When CaY2Se2S2 in Pnma is calculated with r2SCAN+rVV10, the mean atomic volume is 24.9 Å^3/atom.